Calculated properties

r2SCAN+rVV10 predicts that CuIn2Te4 [C2/m] has a DOS at the Fermi level of 0.20 per eV per atom.

hybrid DFT (HSE06) predicts that Cl₈Na₅V [Cmmm] has a calculated direct gap Eg^dir of 3.05 eV.

DFT (r2SCAN) predicts that Fe₃Ni [P2/m] has a 3d-projected electron count per Fe site in the occupied bands of 6.7, an EF-referenced center of mass of the occupied Fe 3d partial DOS of -2.71 eV, a 3d-projected electron count per Ni site in the occupied bands of 8.8 and an EF-referenced center of mass of the occupied Ni 3d partial DOS of -2.71 eV.

DFT (r2SCAN) gives CsGaGeO₄ [P6₃] an average atomic basin volume of cesium from Bader analysis of 33.4 Å3, an average atomic basin volume of gallium from Bader analysis of 8.8 Å3, an average atomic basin volume of germanium from Bader analysis of 7.8 Å3 and an average atomic basin volume of oxygen from Bader analysis of 17.2 Å3.

DFT (r2SCAN) gives Rb2TiSi6O15 [Cc] a hole band mass in a direction inclined at 3° to [001] of 4.1 m_e and an effective mass of holes at 3° to the bc-plane normal of 44 m_e.

DFT (r2SCAN) predicts that AuCsO₈Se₂ [C2/m] has an E above hull of 0.0 meV per atom, a cohesive energy Ec of 3.45 eV per atom, a ρ_calc of 4.98 g/cm^3 and a ΔEf with SOC of -0.804 eV per atom.

DFT (r2SCAN) predicts that Ni5Ga2Al [Cmmm] has a spectral width of the hyperbolic regime of 0.00 eV and a ⟨ε2^inter⟩ (800–2500 nm) of 47.

r2SCAN+U gives ordered Ba₂FeW₀.₅Mo₀.₅O₆ [C2] an E above hull of 0.0 meV per atom and a ρ_calc of 6.94 g/cm^3.

r2SCAN + spin-orbit coupling predicts that S₂Sn [I4̄2d] has a VB spin splitting of 0.00 meV, a valence-band spin-splitting coefficient α of 0.08 eV Å and a conduction-band spin splitting of 0.00 meV.

DFT (r2SCAN) predicts that Mo₂VW₅ [I4/mmm] has an average QTAIM charge of V of 0.87 e, an average QTAIM charge of W of -0.19 e and an average QTAIM charge of Mo of 0.05 e.

hybrid DFT (HSE06) predicts that La2CuPtO6 [P21/m] has a calculated band gap Eg of 2.21 eV.

DFT (r2SCAN) predicts that AlGa₄IrSc [P4/mmm] has a DOS at the Fermi level of 0.29 per eV per atom.

r2SCAN+rVV10 gives CmPoBr [P4/nmm] a DOS-weighted average of E − E_VBM over occupied Br 4p states of -4.47 eV.

DFT (r2SCAN) gives Ni₄Rh₅ [I4/mmm] a heat of formation of 0.03 eV per atom.

DFT (r2SCAN) predicts that Pd₃YZn₂ [P6₃/mmc] has a spectral width of the hyperbolic regime of 0.00 eV and a ⟨ε2^inter⟩ (800–2500 nm) of 40.

DFT (r2SCAN) gives Pd₈Se [I4/mmm] a dNN(Pd–Pd) of 2.76 Å and a shortest Pd–Se bond length of 2.78 Å.